Formula; Space group; Theory; Volume [Å³/atom]
monoclinic Cd₂Si₂SbAs₃; Pc; r2SCAN+rVV10; 25.1